Computed values

an extra O atom in amorphous Ti42Si8N50 (in one cell, at the most stable site, with nearby atoms Si 1.66, Ti 1.91, Ti 2.32 Å away, without zero-point energy) was studied in RPBE on rescaled r2SCAN geometries (remark: not checked against measurements; a learned potential made the glass), where its dissolution energy per atom from gaseous triplet O$_2$ at the most stable site equals -3.82 eV.